ωB97X-D3(BJ) gives gaseous NbCl5(SMe2) (name: pentachloro(dimethyl sulfide)niobium) a distance from the Nb centre to the nearest ligand Cl atom of 2.252 Å, a maximum Nb–Cl distance (central atom to ligand) of 2.329 Å, a Nb–S distance of 2.705 Å, a min ∠Cl-Nb-Cl of 89 degrees, a max. bond angle Cl-Nb-Cl of 164 degrees and a narrowest Cl–Nb–S angle of 82 degrees.

ωB97X-D3(BJ) predicts that gaseous NbCl5(PMe3)⁻ (doublet, anion of: pentachloro(trimethylphosphine)niobium) has a distance from the Nb centre to the nearest ligand Cl atom of 2.361 Å, a maximum Nb–Cl distance (central atom to ligand) of 2.423 Å, a Nb–P distance of 2.612 Å, a min ∠Cl-Nb-Cl of 88 degrees, a max. bond angle Cl-Nb-Cl of 173 degrees and a narrowest Cl–Nb–P angle of 76 degrees.